Simulation summary

## 8H-zinc sulfide in P63mc, point defect P_S (site 3 of 4), x_P = 4.17%
r²SCAN results
cell parameter a: 3.801 Å
unit-cell parameter c: 24.99 Å
doped-site bond distance d_avg, averaged over the 4 nearest neighbours: 2.306 Å
relative change in volume per atom: -0.042 %

## HfZrSe2Te2 in P2/m, 2D sheet, 1 monolayer
r²SCAN results
remark: doubtful: it includes the strain energy of another functional's geometry
formation enthalpy: -1.26 eV atom⁻¹